First-principles data

trigonal Al₆Ni₂Ru in P3̄m1 by PBEsol => calculated energy gap 0.0 eV
YCrO3 in R-3c, -1.5% biaxial strain in the (0001) plane, other dimensions held by PBE => largest on-site spin moment 2.599 Bohr magnetons, energy relative to the unstrained structure 8.419 meV per atom, direction-averaged in-plane stress σip (positive for tension) -7.909 GPa [measured: unstrained YCrO3 (Pnma): ordered moment = 2.96 μB (for Cr, 4.2 K)]
rhombohedral BeS₂Zn in R3̄m by PBE => formation energy -0.5 eV/atom
SrCaRu2O6 in Amm2, -3% uniaxial strain along [010] by MACE-MPA-0 (machine-learned potential) => atomic volume 12 Å^3/atom
Sc2Ge2Te5 in P-3m1, -0.75% biaxial strain in the (0001) plane by LDA => energy relative to the unstrained structure 0.929 meV per atom, direction-averaged in-plane stress σip (positive for tension) -0.737 GPa
rhombohedral C₅Si₄Ta in R3m by GFN1-xTB (tight binding) => D(E) averaged from about 0.2 eV below to about 0.2 eV above EF 0.322 states/eV per atom
hexagonal lithium zinc antimonide in P6₃mc, -1.2% uniaxial strain along [010] by AM05+U => effective mass of electrons 0.31 m_0
monoclinic Al₂As₂GaInSb₂ in Pm, -2.4% biaxial strain in the (001) plane by r2SCAN => energy relative to the unstrained structure 12.63 meV per atom, direction-averaged in-plane stress σip (positive for tension) -3.158 GPa
rhombohedral AgCl₂Li in R3̄m, -3% uniaxial strain along [0001], other dimensions held by r2SCAN => direction-averaged hole mass mh (harmonic mean) 1.041 m_0, energy relative to the unstrained structure 3.682 meV per atom, longitudinal stress in uniaxial tension (+) or compression (−) -2.085 GPa
orthorhombic Co₃Fe₅NiPt in Amm2, +2% biaxial strain in the (001) plane by PBEsol => D(E) averaged from about 0.2 eV below to about 0.2 eV above EF 1.067 states/eV per atom, spin polarization near EF -41.96 %, largest on-site spin moment 2.709 Bohr magnetons, energy relative to the unstrained structure 2.966 meV per atom, direction-averaged in-plane stress σip (positive for tension) 1.542 GPa
YFe4Si in P6/mmm by PBE => magnetization M 0.0 μB/atom
tetragonal B₅CGd in P4mm by MACE-MPA-0 (machine-learned potential) (remark: without LO-TO splitting) => ω_max(Γ) 1347 cm^-1
rhombohedral N₂TiZr in R3̄m by PET-OMat-S (machine-learned potential) => energy relative to the C2/m phase 1.28 meV per atom
hexagonal rhodium aluminide in P6̄m2 by PBEsol => DOS at EF 0.715 states/eV per atom, Fermi velocity averaged over the Fermi surface 5.042 10⁵ m/s
SrCaZr2O6 in Imm2 by LDA+U (remark: doubtful) => direction-averaged hole mass mh (harmonic mean) 2.215 m_0
orthorhombic GaN₆Sc₅ in Amm2 by GLLB-SC => calculated energy gap 2.3 eV
monoclinic H₄TiZr in C2/m by MACE-MPA-0 (machine-learned potential) (remark: doubtful) => lowest Γ-point phonon frequency excluding acoustic modes (imaginary reported as negative) 122.8 cm^-1
cubic Co₃Mn in Pm3̄m by MEAM (force field) => bulk elastic modulus 190 GPa
fcc indium by PBE (remark: doubtful: the k-mesh, or the interpolation on it, may be too coarse) => D(E) averaged from about 0.2 eV below to about 0.2 eV above EF 0.441 states/eV per atom, Fermi velocity averaged over the Fermi surface 14.40 10⁵ m/s
cubic AuGa₂ in Fm3̄m by PBEsol => bulk elastic modulus 87 GPa
hexagonal tin dioxide in P6₃mc, +3% biaxial strain in the (0001) plane by PBE+D3(BJ) => lowest Γ-point phonon frequency excluding acoustic modes (imaginary reported as negative) 51.32 cm^-1
In5P3As2 in Cm, -2.4% uniaxial strain along [010] by PBEsol => energy relative to the unstrained structure 3.915 meV per atom, longitudinal stress in uniaxial tension (+) or compression (−) -2.002 GPa
tetragonal HgLa₄MgSe₈ in I4̄ by PET-MAD-S 1.6 (machine-learned potential) => atomic volume 27 Å^3/atom
rhombohedral Cd₃Cu₂P₁₀ in R3m by WC => direction-averaged hole mass mh (harmonic mean) 0.306 m_0